First-principles data

According to DD-r2SCANH, rhombohedral GeC (space group R3m) (at the lattice parameters of SiC) has a computed electronic band gap of 3.12 eV.